Simulation summary

transition-state theory on HSE06-D3(BJ)//r2SCAN+rVV10 with a ωB97M-V cluster correction run on H-covered Si(110), reaction SiH3CH3(g) + H* → SiH2CH3* + H2(g) (exchange with a surface group; the molecule's Si atom gives one of its own H atoms to the leaving group, and takes the surface's) at a surface Si atom, 1.25 nm² cell (remark: not checked against measurements; a lower path may exist) finished: log10 of the pseudo-first-order rate constant (s⁻¹) for reaction of a free site with the gas at 1 Torr and 400 °C = -14.2, log10 of the pseudo-first-order rate constant (s⁻¹) for reaction of a free site with the gas at 1 Torr and 600 °C = -9.9, log10 of the pseudo-first-order rate constant (s⁻¹) for reaction of a free site with the gas at 1 Torr and 800 °C = -7.2, log10 of the pseudo-first-order rate constant (s⁻¹) for reaction of a free site with the gas at 1 Torr and 1000 °C = -5.2, log10(k_f/s⁻¹) at 400 °C starting from the adsorbed pre-reaction complex = -6.2, log10(k_f/s⁻¹) at 600 °C starting from the adsorbed pre-reaction complex = -1.7
transition-state theory on RPBE//r2SCAN+rVV10 run on amorphous SiO2 surface with 4.1 OH nm⁻², etch step (*O)3Si(OH) + HF(g) → (*O)3SiF + H2O(g) (HF replacing OH), at a site where one Si atom starts bonded to O at 1.59, O at 1.61, O at 1.64, O at 1.65 Å, 1.45 nm² cell (remark: r2SCAN+rVV10 missed its lab check on barriers; a lower path may exist; one patch of a glass that a learned potential made; one site of one small amorphous model; the surface is metastable, as it has a lower form) finished: log10 of the rate of passing over the activation barrier in s⁻¹ per available site, gas reactant at 1 Torr, 25 °C = -15.8, log10 of the rate of passing over the activation barrier in s⁻¹ per available site, gas reactant at 1 Torr, 250 °C = -8.0, log10 of the rate of passing over the activation barrier in s⁻¹ per available site, gas reactant at 1 Torr, 600 °C = -3.9, log10 of the rate coefficient in s⁻¹ for crossing the activation barrier from the adsorbed state, 25 °C = -12.1, log10 of the rate coefficient in s⁻¹ for crossing the activation barrier from the adsorbed state, 250 °C = -1.4, log10 of the rate coefficient in s⁻¹ for crossing the activation barrier from the adsorbed state, 600 °C = 4.3